DFT results

1. low-density amorphous InGaZnO4 (4.75 g/cm³), Zn atom (neighbours O at 1.91, 1.98, 1.99 and 2.06 Å; nearest metal Ga at 2.85 Å; 4.54 Å from the defect) at an O vacancy (charge +1; the missing O was bonded to 3 In and 1 Ga; nearest metals In at 2.3 Å, Ga at 2.3 Å, In at 2.4 Å, In at 2.5 Å and In at 3.6 Å): HSE06 on r2SCAN geometries (remark: a learned potential made the glass; this form is never the stable one in HSE06) local s spin magnetization inside the PAW sphere 0.002 electrons, n_p↑ − n_p↓ within the atomic PAW sphere 0.002 electrons, d spin density integrated over the atom's PAW sphere 0.001 electrons